First-principles data

compound & symmetry & case & functional & remark & result \\
\hline
HfZr2N3 & C2/m & C2/m order & DFT (PBEsol) & - & volumetric mass density 9.572 g/cc; nearest-neighbor distance averaged over all atoms 2.245 Å; a-axis lattice constant 5.549 Å; b 9.616 Å; unit-cell edge length c 5.556 Å; β (conventional cell) 109.4 ° \\
AuBiO2 & P3m1 & - & PBE+D3(BJ) & doubtful & a-axis lattice constant 4.009 Å \\